When TaW3 (space group Cmmm, orthorhombic) is calculated with r2SCAN, the V/N is 16.3 Å3/atom.